Simulation summary

Q: What does HSE06 give for LuCrO3 (Pnma)?
A: The largest atomic magnetic moment is 2.41 μB, the volume magnetization μ0M is 0.00 T and the energy of the lowest non-ferromagnetic order relative to the ferromagnetic state is -21 meV per magnetic atom.
In experiments on it, the ordered moment is 2.51 μB (for Cr, 4.2 K).

Task: estimate the r2SCAN result for Ni₂ZnSi (#11).
Answer: average volume per atom 11.6 Å3/atom

Q: What does the learned potential PET-OMATPES, at its own relaxed structure and not DFT's give for K2CoI3F (Cm)?
A: The volume after relaxation with a machine learning potential is 40.59 Å3/atom, the ML-potential energy of formation for structures optimised with the same potential is -1.510 eV per atom and the ΔE_MLIP vs. competing phases (all phases MLIP-relaxed) is 52 meV/atom.

Task: estimate the PBE result for Sm₂LuO₄I (#63) (remark: 4f moments left out).
Answer: magnetic moment per atom 0.00 μB per atom

Task: estimate the r2SCAN+U result for Li2MnHfF8 (I-4).
Answer: average volume per atom 10.8 Å3/atom

Task: estimate the optB86b-vdW result for Ca2La2InI5 (C2/m) (remark: the crystal is unstable).
Answer: ΔE for release of solid I 1.30 eV per I atom

Task: estimate the PBE result for LiCaP (#62).
Answer: density ρ 2.26 g/cm^3, energy above the lowest-energy combination of other phases -80 meV/atom and cohesive energy (E_coh) 3.39 eV per atom

Task: estimate the r2SCAN+rVV10 result for Au3NbTe4 (P-43m).
Answer: density ρ 8.30 g/cm^3